gas-phase dissociation GaMe(NMe2)⁺ → Ga(NMe2) + CH3⁺ by ωB97M-V//ωB97X-D3(BJ) (remark: not checked against measurements) => dissociation energy at 0 K 4.73 eV
amorphous Si3N4 with 4.3 NH2 and 4.3 NH per nm², surface N atom (bonded to 2 H and Si, and to Mg of the adsorbate; 0.8 Å below the adsorbate-free surface's top heavy atom; one of 2 alike) beside intact adsorbed MgCp2, coverage 0.86 per nm² by r2SCAN+rVV10 (remark: one small patch, and a learned potential made the glass; the surface is metastable, as it has a lower form; partly dissociated, with a bond stretched by over 18%) => bond length N-H 1.02 Å, bond length N-Si 1.78 Å, bond length N-Mg (to the adsorbate) 2.18 Å
2H-tungsten diselenide (#194), interstitial ruthenium atom (Ru_i) by HSE06 (remark: a lower state may be missing; a charge may not be stable; this method missed its lab check) => highest stable charge 2 e, lowest stable charge -2 e
pristine (010) facet of Pnma NiSi (smallest lattice constant b), surface Si atom (bonded to 4 Ni and Si, and to Al of the adsorbate; 0.2 Å above the adsorbate-free surface's top heavy atom) beside reacted AlMe2(OiPr) (split into C4H10AlO (on Ni and Si) and CH3 (on Si)), 0.44 nm⁻² coverage by r2SCAN+rVV10 (remark: the thin slab distorts; the surface is metastable, as it has a lower form; other products may be lower) => shortest bond length Si-Ni 2.27 Å, longest bond length Si-Ni 2.45 Å, bond length Si-Si 2.53 Å, bond length Si-Al (to the adsorbate) 2.51 Å